Calculated properties

At the HSE06 level, an iron dopant on a magnesium site (Fe_Mg) in MgZnO2 [Pmc21] (ordered structure, atoms exchanged with the bulk elements) (remark: a hybrid suits this metal reservoir poorly; not checked against measurements) shows a defect formation energy with EF halfway between the VBM and CBM of 1.37 eV, a ground-state defect charge for EF − EV = Eg/2 of 1 e, a formation energy in the +1 charge state with the Fermi level at the valence band maximum of -0.57 eV and a formation energy in the 0 charge state with the Fermi level at the valence band maximum of 2.46 eV. According to r²SCAN ΔSCF, an arsenic antisite on the gallium site paired with a beryllium dopant on a gallium site (As_Ga–Be_Ga) in GaAs (charge +1, atom: As with 4 As at 2.48 to 2.49 Å, part of the defect) (remark: such values missed their lab check; one k-point can split like atoms by about 0.3 eV) has an initial-state component of the arsenic 3d XPS chemical shift, referenced to the defect-free host of 2.39 eV. At the r2SCAN level, a platinum dopant on a germanium site (Pt_Ge) in rutile GeO2 [P42/mnm] (charge-state-specific ground-state geometry) (remark: not checked against measurements) shows a relaxation volume of the defect with charge 0 of 5.1 Å³, a strain derivative of the formation energy in charge state 0 under tensile biaxial strain in the (001) plane of -47 meV/% and a slope of defect formation energy vs. axial tensile strain, uniaxial stress in the [100] direction, q = 0 of -12 meV/%. According to r²SCAN + Landauer transport, Sc solute at the Σ9 (114)[1-10] STGB in bcc Mo (taking the place of molybdenum atoms, 2.37 solute atoms per square nanometre) (remark: this method missed its lab check on pure metals' clean boundaries; may not be converged) has an excess specific resistance relative to the clean boundary of 0.005 fΩ m², a RA of 0.895 fΩ m², a ⟨R⟩, average electron reflection probability of 52.4 % and a ballistic Landauer conductance per unit area of 0.5851 ×10¹⁵ S/m². According to r²SCAN on r²SCAN+rVV10 geometries, reacted SiH(NMe2)3 (split into C4H13N2Si (on Ga and N) and C2H6N (on Ga)) on clean GaN(10-10) slab (adsorbed at an areal density of 1.01/nm²) (remark: other products may be lower) has a vacuum level with the adsorbate relative to that of the adsorbate-free surface of -1.00 eV. According to PBEsol on HSE06 geometries, a Ga vacancy with added H (charge +2; spin moment 2 μB; 2.2 Å into the amorphous InGaZnO4 from the interface; nearest its centre are H at 0.4 Å, O at 1.3 Å and O at 1.8 Å) in a stack of bilayer model 2 of a-SiO2 on top of a-InGaZnO4 (remark: atoms' shifts narrowly missed their lab check; one small model of the interface; includes a wider rearrangement of the stack; atoms move off their sites) has an initial-state O 1s BE with the defect minus that without it, for one atom 3.4 Å from the defect center of 0.23 eV, an initial-state O 1s BE with the defect minus that without it, for one atom 3.6 Å from the defect center of 0.32 eV, an initial-state Ga 2p BE with the defect minus that without it, for one atom 3.6 Å from the defect center of 0.37 eV, an initial-state Zn 2p BE with the defect minus that without it, for one atom 3.7 Å from the defect center of 0.82 eV, an initial-state O 1s BE with the defect minus that without it, for one atom 3.8 Å from the defect center of 0.39 eV and an initial-state O 1s BE with the defect minus that without it, for one atom 3.9 Å from the defect center of 0.64 eV. According to r2SCAN, Cu_Al at the CSL interface between NiAl(110) and wurtzite AlN(000-1) with N termination of the AlN (solute at the most open of the Al sites, 0.93 nm² of interface per solute, matching 8:11 surface unit cells, rotated 12.4°, AlN at 3.7% and -2.7% strain) (remark: not checked against measurements; an idealized interface, with no sites tried inside the AlN) has a segregation energy relative to a substitutional site in bulk NiAl (negative = favorable segregation) of 0.50 eV. At the r2SCAN level, a tin dopant on a hafnium site (Sn_Hf) in HfC [Fm-3m] (remark: not checked against measurements) shows a heat of solution of tin (references: bulk Sn and bulk Hf) of 6.06 eV. At the DD-r²SCAN level, a hafnium dopant on a silicon site paired with a magnesium dopant on a silicon site (Hf_Si–Mg_Si) in α-quartz SiO2 [P3221] (charge-state-specific ground-state geometry) (remark: the pair may not be bound; not checked against measurements) shows a (-1/-2) charge transition level above the VBM of 5.54 eV. According to r2SCAN, an In atom (bonded to 5 O; to 6 O without the defect; 2.30 Å from the defect) at an O vacancy with one H 2.7 Å away (charge -1; as H on metal; the missing O was bonded to 1 In and 2 Ga; the metals nearest to the vacant site are Ga at 0.8 Å, In at 2.3 Å, Ga at 2.8 Å, Ga at 3.2 Å and Ga at 3.5 Å) in amorphous oxide of In and Ga in the atomic ratio 1:2 (remark: such values missed their lab check, which had only other elements; a learned potential made the glass; metals trap two of the electrons, and in HSE06 such forms are almost never as stable as charge +1; the sign means little, as η is near 1) has a ¹¹⁵In quadrupolar coupling constant C_Q of -156 MHz and a quadrupolar asymmetry parameter ηQ of 0.99. At the r2SCAN level, the 11 O atoms (those within 4 Å of the defect) at an O vacancy (charge +2; the missing O was bonded to 2 Ga and 1 Zn; nearest metals Ga at 1.6 Å, Ga at 2.4 Å, Zn at 2.8 Å, Ga at 3.4 Å and Ga at 3.6 Å) in amorphous Ga-Zn oxide (Ga:Zn = 5:1) (remark: not checked against measurements; a learned potential made the glass; without the cell's charged background, about 0.2 eV higher per unit of positive charge) shows a mean initial-state O 1s core-level shift (CLS) in binding energy vs. the same atoms without the defect of 0.17 eV. According to r²SCAN+rVV10, the MgO(100)-supported Re_6 cluster (bare support) (most stable flat-lying geometry) has a smallest Re-Re separation within the cluster of 2.31 angstrom, a shortest bond length to surface O of 2.05 angstrom, a Q_Bader of the cluster of -0.75 e, a ms of the cluster (Hirshfeld, net) of 0.1 Bohr magnetons and an adhesion energy relative to the free cluster frozen in its supported geometry (positive = bound) of 6.65 eV. At the DD-r²SCAN level, Se on O's site in bixbyite In2O3 [Ia-3] (net spin 1 μB at charge +5 and 0 μB at charge +4) (remark: it has rearranged away from the named sites; one charge is never the lowest (negative U); an unsure charge correction; such values missed their lab check) shows a vertical emission energy for recombination of a conduction band electron with the defect in charge state +5 of 1.90 eV. At the G0W0@ωB97X-D3(BJ)//ωB97X-D3(BJ) level, gaseous VO(OH)3 (name: trihydroxooxovanadium) (remark: not checked against measurements) shows an IE of occupied level 7, numbered from the top with degenerate levels merged of 17.2 eV, an IE of occupied level 8, numbered from the top with degenerate levels merged of 17.3 eV, an IE of occupied level 9, numbered from the top with degenerate levels merged of 28.9 eV and an IE of occupied level 10, numbered from the top with degenerate levels merged of 30.8 eV. According to one-shot HSE06 on r²SCAN+rVV10 orbitals and geometries, a free-standing (112) film of 8 cation layers cut from tetragonal (P42/nmc) HfO2 (indexed on a 3.6 × 3.6 × 5.2 Å cell, with 1 × (O added as a peroxide) on each face per 36 Å² cell) (remark: not checked against measurements; the bare film is only metastable) has a surface peroxide formation energy E_f per extra O atom (bare slab reference, O2 reservoir, negative if favorable) of -0.491 eV and an IP − IP_bare (each from the bulk valence band edge and averaged over both faces) of 1.34 eV. According to r2SCAN, Ru [Fm-3m] ([110] compression with full transverse and shear relaxation) has a true stress in compression at 0.8% strain of 4.20 GPa, a true stress in compression at 2% strain of 11.1 GPa, a true stress in compression at 4% strain of 23.8 GPa and a true stress in compression at 6% strain of 39.1 GPa.